{"formula": "InGaZnO4 quenched into the amorphous state at 270 K ps⁻¹", "case": "O atom (neighbours Ga at 1.84 Å (which has 4 O), Ga at 1.91 Å (4 O), Ga at 1.96 Å (4 O)), quenched structure 3, no defects", "xc": "LAK ΔSCF on r²SCAN geometries", "remark": "not checked against measurements; a learned potential made the glass", "O 1s core-level binding energy shift relative to the O average in the defect-free film [eV]": 1.18}